First-principles data

Hf1 O2 (space group Pca2₁, No. 29), hydrogen-fluorine pair (Hᵢ–F_O), charge -1, spin 1/2, on the O site with 3 Hf at a mean 2.10 Å, about C1 symmetry, nucleus: O with 3 Hf at 2.04 to 2.14 Å and 1 H at 2.31 Å, 2.14 Å from the atom with the most spin
functional: r2SCAN on HSE06 geometries
remark: this charge is never the stable one; the electron may be partly the host's own
quadrupole coupling eQVzz/h of ¹⁷O: 1.64 MHz
net spin on the atom (in its Voronoi cell): 0.069 electrons